Computed values

Within HSE, DyPd2Pb in Fm-3m is found to have a near-Fermi-level density of states (DOS, window half-width ≈ 0.2 eV) of 1.757 states/eV per atom, a spin polarization near the Fermi level of -77.20 % and a maximum local spin moment of 5.017 μB. Within BEEF-vdW, Ta3Cr2 in I4/mmm (ε_biax = +3.6% in the (001) plane, all other strains zero) is found to have a near-Fermi-level density of states (DOS, window half-width ≈ 0.2 eV) of 1.304 states/eV per atom, a strain energy of 55.29 meV atom⁻¹ and an average in-plane stress (σ_xx + σ_yy)/2 (tensile > 0) of 14.67 GPa. Within WC, RuIr in P-3m1 (remark: doubtful: the average over energy may be far from the value at the Fermi level itself, and can even change the other way) is found to have a near-Fermi-level density of states (DOS, window half-width ≈ 0.2 eV) of 0.885 states/eV per atom. Within mBEEF, CsFeSb in P4/nmm (4 GPa) is found to have a near-Fermi-level density of states (DOS, window half-width ≈ 0.2 eV) of 0.500 states/eV per atom and a maximum local spin moment of 2.850 μB.